DFT results

We ran r2SCAN ΔSCF on r2SCAN+rVV10 geometries on a surface Ir atom (bonded to 9 Ir, and to Ti of the adsorbate; 0.1 Å above the adsorbate-free surface's top heavy atom) beside intact adsorbed TiCl4 on clean Ir(111) surface (at a coverage of 0.98/nm²) (remark: its lab check passed, but had no case like this) and found that its Ir 4f7/2 binding energy (referenced to the Fermi level, calibrated to one measured line) is 60.48 eV, its XPS chemical shift of Ir 4f7/2 from the substrate component is -0.33 eV, its initial-state Ir 4f7/2 chemical shift referenced to the substrate signal is -0.54 eV and its final-state contribution to the Ir 4f7/2 core-level shift relative to the substrate peak is 0.21 eV.